Simulation summary

Crystal, Symmetry, System, Theory, Remark, Total energy with respect to the P63/mmc structure [meV atom⁻¹]
intermetallic TiZn2, "I4/mmm, #139", -, DFT-PBE, doubtful: it includes the strain energy of another functional's geometry, -10.03
TiGe (titanium germanide), "P6_3/mmc, #194", started as NiAs type, PET-OMAD-S (machine-learned potential), -, -337.5
zinc sulfide (ZnS), "P6_3/mmc, #194", started as NiAs type, PET-MAD-S 1.6+D3(BJ) (machine-learned potential), -, 21.41
copper(II) sulfide (CuS), "P6_3mc, #186", -, DFT (r2SCAN), doubtful: it includes the strain energy of another functional's geometry, 32.52